Computed values

According to DFT-HSE06, BaAgSb (I4$_{1}$md, #109) has a theoretical energy gap of 0.69 eV.
According to DFT-r2SCAN, MgZr$_{3}$Ru$_{2}$ (P4/mmm, #123) has an ε$_{1}$ at 633 nm of -4.6 and an imaginary relative permittivity (2nk) at 633 nm of 27.